Within r2SCAN, Al4Ni2CoIr in Cm, no. 8 is found to have a formation enthalpy of -0.7 eV per atom.
Ga6NP4As in P3m1, no. 156 was studied in WC (remark: doubtful: it includes the strain energy of another functional's geometry), where its formation enthalpy equals -0.2 eV per atom.
Within revTPSS, Ta3ZrSi3Ge in Pm, no. 6 (remark: doubtful: it includes the strain energy of another functional's geometry) is found to have a formation enthalpy of -0.6 eV per atom.
Within HSE06, InV2N in P63/mmc, no. 194 (remark: doubtful: it includes the strain energy of another functional's geometry) is found to have a formation enthalpy of -0.6 eV per atom.